DFT results

Formula; Space group; Case; Method; Result
NbNi4Pt; F-43m; -; r2SCAN meta-GGA; "optical absorption per unit volume of a small spherical particle in water between 400 and 700 nm 10 μm²/μm³; optical absorption per unit volume of a small spherical particle in water between 700 and 1350 nm 3.1 μm²/μm³"
SrCa2PdN; P4/mmm; -; r2SCAN meta-GGA; "first-neighbor distance r(Ca–N) 2.38 Å; first-neighbor distance r(Sr–N) 2.60 Å; first-neighbor distance r(Sr–Pd) 3.36 Å"
Au2Cs4HBr; P2/m; -; r²SCAN+rVV10; "energy above the ground-state hull 87 meV per atom; cohesive energy 2.48 eV per atom; mass per unit volume 4.84 g cm⁻³; formation enthalpy with spin-orbit coupling -0.630 eV per atom"
SnFeZnO4; Imma; -; GW (G0W0@HSE06); calculated VBM–CBM gap 1.38 eV
Pt3RhBa2Sb4; P-4m2; -; r2SCAN meta-GGA; worst-axis resistivity scaling figure of merit ρ_0 × λ 70.7 ×10⁻¹⁶ Ω m²
Y6Te5S; C2/m; -; r²SCAN+rVV10; "Y 4d partial density of states at the Fermi level per eV per Y atom 0.30; Te 5s partial density of states at the Fermi level per eV per Te atom 0.002; Te 5p partial density of states at the Fermi level per eV per Te atom 0.024; S 3p partial density of states at the Fermi level per eV per S atom 0.009"
RhRuSr2Ge2; P-4m2; 99Ru Mössbauer spectroscopy; r2SCAN meta-GGA; "isomer shift (IS) at the Ru site relative to Ru metal -0.46 mm/s; signed quadrupole coupling constant (QCC) of Ru 0.15 mm/s; electric field gradient (EFG) V_zz at ruthenium nuclei 1.89 ×10²¹ V/m²; ruthenium electric field gradient (EFG) asymmetry parameter 0.00"
AgLiS; Fddd; -; r2SCAN meta-GGA; "effective mass of electrons along the crystallographic b axis 0.20 m_e; electron mass parallel to the c-axis 0.27 m_e; electron mass parallel to the a-axis 0.50 m_e"
NpRb2Cs3O6; C2/m; -; r2SCAN meta-GGA; "occupation n_5p per Cs atom 5.9; mean energy of the filled cesium 5p states measured from the valence band edge -7.90 eV; occupation n_4p per Rb atom 6.0; mean energy of the filled rubidium 4p states measured from the valence band edge -9.81 eV; occupation n_6d per Np atom 1.8; mean energy of the filled neptunium 6d states measured from the valence band edge -2.53 eV"
LaRuGa; P4/nmm; -; r2SCAN meta-GGA; "modulus of elasticity in shear 26.6 GPa; modulus of elasticity in tension 69.9 GPa; Poisson's ratio 0.31; mass per unit volume 7.47 g cm⁻³; bulk modulus B 56.6 GPa; elastic anisotropy index Aᵁ 4.9"
Cr2MgGe4O12; C2; -; r²SCAN+U; magnetic moment per atom 0.32 Bohr magnetons per atom
InGaBi2; C2/m; -; r²SCAN+rVV10; "elastic constant C44 23.7 GPa; elastic constant C55 19.9 GPa; elastic constant C66 22.6 GPa; elastic constant C15 -9.7 GPa; elastic constant C25 4.3 GPa; elastic constant C35 -3.0 GPa"